| compound | system | theory | remark | Bader atomic charge q(F) in the electronic ground state [e] | QTAIM charge of F in the presence of the core hole, including the hole's charge [e] | gain in QTAIM electron population of the adsorbate due to the core hole (exaggerates the charge transfer) |
|---|---|---|---|---|---|---|
| InGaZnO4 (amorphous, bare surface) | F atom (bonded to C; F-C 1.34 Å; one of 3 alike) of intact adsorbed hexafluoroacetylacetone (enol), adsorbed at a surface density of 0.86 × 10¹⁴ per cm² | r2SCAN on r2SCAN+rVV10 geometries | one small patch, and a learned potential made the glass; at best metastable, as a reacted form is lower; a bond of the surface opens | -0.66 | 0.07 | 0.17 |